Compound	Space group	Theory	Density of states within about 0.2 eV of the Fermi level [states/eV per atom]	Spin polarisation near the Fermi level [%]	Largest spin moment on one atom [μB]
EuGe₂	I4/mmm	HSE06 hybrid DFT	0.454	4.94	6.897